Calculated properties

Formula & Space group & System & Theory & Remark & Result \\
\hline
beta′-MoO3 & P21/c & P substituting for Mo (4-fold site), 1 in 8 & r2SCAN meta-GGA & - & lattice parameter along the a axis 7.143 Å; b-axis length 7.596 Å; unit cell dimension c 10.47 Å; average distance from the dopant site to its 4 nearest neighbors 1.541 Å; relative change in mean atomic volume 0.006 % \\
La4Ni3Pt3Mn2Si8 & C2 & - & DFT (PBEsol) & - & mean atomic volume 16.8 A^3/atom \\
CsVN2 & Fd-3m & tantalum incorporated on the vanadium sublattice (Ta_V), site fraction 1/8 & r2SCAN meta-GGA & - & substitution energy E_sub -0.48 eV \\
Sr2CaSnTe4 & P2/m & neutral Sr vacancy (site 1 of 2), 32-atom cell & r2SCAN meta-GGA & - & mean radial displacement of the defect's first coordination shell (positive outward) 0.110 Å; maximum host-atom displacement Δr_max 0.270 Å \\
CsCl-type cobalt monoaluminide & - & boron incorporated on the aluminum sublattice (B_Al), dopant: B, 3.12% & HSE12 & doubtful: the k-mesh, or the interpolation on it, may be too coarse & D(E) averaged from about 0.4 eV below to about 0.4 eV above EF 0.227 states/eV per atom \\
Rh2CuGe & Fm-3m & Fe substituting for Rh, 1 in 16 & DFT (PBEsol) & - & spin polarization near the Fermi level -22.92 %; net magnetic moment of the simulation cell (spin only) 2.324 μ_B; largest local spin magnetic moment μ_spin 2.078 μ_B \\
Ba2AuP (11-20) surface & R-3m & thickness t = 18.5 Å & r2SCAN meta-GGA & - & electron affinity (EA) 2.63 eV \\
Fe8Zn (1 0 0) surface & I4/mmm & thickness t = 8.4 Å & PET-OMat-S (machine-learned potential) & - & surface formation energy 2.57 J/m² \\